Calculated properties

Calculations on BaFeON [P2_1, monoclinic] with r2SCAN yield a smallest commensurate supercell area on Fe(001) with at most 2% strain of 131 Å² and an epitaxial strain on Fe(001) (best simple match) of 6.0 %.